First-principles data

Rh$_{3}$In$_{2}$P [P4$_{1}$32] by DFT-PBEsol → G-modulus 34 GPa, E 97 GPa
Cu3Au-type PdCu$_{3}$ by DFT-r2SCAN → G-modulus 53 GPa, E 145 GPa
brannerite-type thorium titanate by r²SCAN+rVV10 → G-modulus 70 GPa, E 183 GPa
Li$_{2}$CoN [P$\bar{3}$m1] by DFT-r2SCAN → G-modulus 45 GPa, E 112 GPa